Computed values

In experiments on FeNaO2 (β, Pna21), the ordered moment is 4.2 μB (for Fe, 290 K).
Q: What does AM05 give for FeNaO₂ in No. 12?
A: The largest spin moment on one atom is 3.600 μB.

Task: estimate the DFT-r2SCAN result for Mn₃Y₂Sb₃O₁₄ in No. 12.
Answer: largest spin moment on one atom 4.590 μB

Q: What does PBE+U give for Fe₃LiRb₂F₁₂ in No. 12?
A: The largest spin moment on one atom is 4.420 μB.

Q: What does PBE+U give for MnZnOS in P3m1 (-2.25% uniaxial strain along [0001])?
A: The largest spin moment on one atom is 4.511 μB.